Computed values

r²SCAN+rVV10//rev-vdW-DF2 gives *C2H2 → *CHC + *H over Mo(111) (remark: the same calculation in rev-vdW-DF2 missed its lab check) an activation energy from the adsorbed reactant of 0.51 eV and an ETS − E(gas-phase reactant) of -3.27 eV.
r²SCAN+rVV10//rev-vdW-DF2 predicts that breakdown of SiF(CH3)3 already adsorbed on ruthenium (0001) into SiF(CH3)2* and CH3* (remark: the same calculation in rev-vdW-DF2 missed its lab check) has an activation energy from the adsorbed reactant of 0.63 eV and an ETS − E(gas-phase reactant) of -0.03 eV.